Computed values

| formula | space group | theory | remark | result |
|---|---|---|---|---|
| Hf1 Mo1 N4 Nb2 | Cm | DFT (PBE) | - | shortest distance from Mo to its first shell of neighbours 2.162 Å; longest distance from Mo to its first shell of neighbours 2.186 Å |
| Ge1 Mo1 Si3 W1 | Cm | DFT (PBEsol) | - | shortest distance from Mo to its first shell of neighbours 2.607 Å; longest distance from Mo to its first shell of neighbours 2.666 Å |
| Mo7 N8 W1 | P2/m | DFT (PBE) | - | shortest distance from Mo to its first shell of neighbours 2.171 Å; longest distance from Mo to its first shell of neighbours 2.195 Å |
| Co3 Mo1 Ni3 Ta1 | Pm | DFT (PBE) | - | shortest distance from Mo to its first shell of neighbours 2.523 Å; longest distance from Mo to its first shell of neighbours 2.619 Å |
| C4 Mo3 Ti1 | C2/m | DFT (PBEsol) | - | shortest distance from Mo to its first shell of neighbours 2.124 Å; longest distance from Mo to its first shell of neighbours 2.190 Å |
| Mo1 O8 Ta2 V1 | Cm | DFT (PBE) | - | shortest distance from Mo to its first shell of neighbours 1.776 Å; longest distance from Mo to its first shell of neighbours 1.776 Å |
| W2MoGeSi5 | Cm | DFT (PBE) | - | shortest distance from Mo to its first shell of neighbours 2.612 Å; longest distance from Mo to its first shell of neighbours 2.700 Å |
| Mo3 S4 Te4 W1 | Pm | rev-vdW-DF2 | - | shortest distance from Mo to its first shell of neighbours 2.412 Å; longest distance from Mo to its first shell of neighbours 2.736 Å |
| Mo3 Nb1 S7 Se1 | Pm | r2SCAN+D3(BJ) | - | shortest distance from Mo to its first shell of neighbours 2.401 Å; longest distance from Mo to its first shell of neighbours 2.531 Å |
| Mo4S6SeTe | Pm | PBE+D3(BJ) | - | shortest distance from Mo to its first shell of neighbours 2.393 Å; longest distance from Mo to its first shell of neighbours 2.700 Å |
| Mo1 O12 W3 | P4mm | DFT (PBEsol) | doubtful | shortest distance from Mo to its first shell of neighbours 1.702 Å |